hydroxylated monoclinic HfO2(-111) surface (2.3 terminal OH/nm², 2.3 bridging OH/nm²), surface Hf atom (bonded to 6 O, and to O of the adsorbate; 1.9 Å below the adsorbate-free surface's top heavy atom) beside the adsorbed product of the step O-Hf(C5H5)(NMe2)2* + O3 → O-Hf(C5H5)(NMe2)(NMeCH2-OOOH)* (earlier: HfCp(NMe2)3 binds at O-H and loses NMe2 as HNMe2), coverage 0.76 per nm² by r2SCAN+rVV10 (remark: the product may have lower forms) => minimum Hf–O bond length 2.02 Å, max. Hf-O bond distance 2.28 Å, interatomic distance of the Hf-O bond (substrate to adsorbate) 2.44 Å